Computed values

At the PBEsol ΔSCF on HSE06 geometries level, a Si atom (bonded to 3 Si at 2.35 to 2.42 Å; 2.1 Å from the defect's centre; 4.9 Å into the Si from the interface) at a Si vacancy (charge -2; 4.8 Å into the Si from the interface) in a stack of SiO2 on Si(110) (remark: atoms' shifts narrowly missed their lab check; one small model of the interface; the frozen core made Si's shifts 12% too large in test molecules) shows a core-level Si 2p binding-energy shift (relative to the same atom without the defect) of -0.93 eV, an initial-state part of the Si 2p shift (relative to the same atom without the defect) of -0.75 eV and a final-state (screening) part of the Si 2p shift (relative to the same atom without the defect) of -0.18 eV.
At the DFT (r2SCAN) level, fluorine solute at the Σ7 CSL symmetric tilt boundary (321)[-111] in fcc rhodium (one solute per 0.81 nm² of GB, occupying the Rh site that is most compressed) (remark: this method missed its lab check) shows a segregation energy from a substitutional site in bulk Rh (negative if bound) of -0.18 eV.
At the LAK on r²SCAN geometries level, an O atom (bonded to 3 In; 3.82 Å from the defect) at interstitial H (charge -1; as a hydroxyl; nearest metals In at 2.6 Å, In at 2.7 Å, In at 3.0 Å, In at 3.1 Å and In at 3.2 Å) in amorphous In2O3 (remark: such values missed their lab check; a learned potential made the glass; it may ionize in a larger cell; metals trap two of the electrons, and in HSE06 such forms are almost never as stable as charge +1; includes a lasting rearrangement of the glass) shows a quadrupole coupling C_Q of ¹⁷O of 4.38 MHz.
According to r²SCAN + Boltzmann transport with a constant mean free path, SrAu<sub>3</sub>Al<sub>2</sub> (space group Pnma) (structure optimized with r2SCAN, axes chosen so that a > c > b) (remark: this method missed its lab check; a component's sign depends on the scattering that is assumed; the bands' parts of the mean Hall coefficient nearly cancel, so unequal scattering could change even its sign) has an ordinary weak-field Hall coefficient at 295 K (negative if electron-like) (field along a) of -1.21 ×10⁻¹⁰ m³/C, an ordinary weak-field Hall coefficient at 295 K (negative if electron-like) (field along b) of -5.58 ×10⁻¹⁰ m³/C, an ordinary weak-field Hall coefficient at 295 K (negative if electron-like) (field along c) of -5.51 ×10⁻¹⁰ m³/C and an ordinary weak-field Hall coefficient at 295 K (negative if electron-like) (averaged over directions) of -4.10 ×10⁻¹⁰ m³/C.
At the RPBE on r²SCAN+rVV10 geometries level, a single Cr atom on unsupported monolayer hexagonal BN with a six-atom ring hole passivated by 6 H, one per rim atom (remark: not checked against measurements) shows a barrier to pass through the sheet from where it lands of 1.01 eV.
According to r²SCAN-D4/SMD//B3LYP-D4, the aqueous cleavage of the Si-Ge bond of SiF3-GeH3 (a cluster model of SiGe) by F⁻ (3 further explicit waters, etchant at 1 mol/L, associative path) (remark: this method missed its lab check) has a Gibbs energy of the reactant complex relative to the separated reactants (25 °C) of 34.9 kJ/mol, a Gibbs energy of the first intermediate relative to the separated reactants (adduct, 25 °C) of -23.2 kJ/mol, a Gibbs energy of the second transition state relative to the separated reactants (Si-O forms, 25 °C) of -4.1 kJ/mol, a Gibbs energy of the second intermediate relative to the separated reactants (adduct, 25 °C) of -16.7 kJ/mol, a Gibbs energy of the third transition state relative to the separated reactants (Si-Ge breaks, 25 °C) of 20.8 kJ/mol and a Gibbs energy of the third intermediate relative to the separated reactants (with the bond broken and a new group on the center, 25 °C) of -7.6 kJ/mol.
According to rev-vdW-DF2//r²SCAN+rVV10, the etch step *AlI + *I → AlI2(g) (the Al is an adatom, and takes I from the terrace) on Al(111) with 3.6×10¹⁴ cm⁻² I adsorbed on the terrace (cell area 1.10 nm²) (remark: not checked against measurements; other bonds change too; the open-shell product is less sure) has a desorption energy of the gaseous product of 2.46 eV.
According to hybrid DFT (HSE06), substitutional F at the O site in a-InGaZnO with In:Ga:Zn = 1:1:2 (oxygen position formerly bound to one gallium (1.83 Å) and three zinc atoms (1.95, 1.97, 2.05 Å)) (remark: a learned potential made the glass; not checked against measurements; one site in one model) has a transition level below conduction band (+1/-1) of -0.67 eV.